monoclinic Sn2Ge3 (Cm, monoclinic); DFT-LDA (remark: doubtful: it includes the strain energy of another functional's geometry); ΔEf 0.04 eV per atom
orthorhombic Ru2CoSi6 (Immm, orthorhombic); GGA-PBEsol; mean atomic volume 13.8 Å³/atom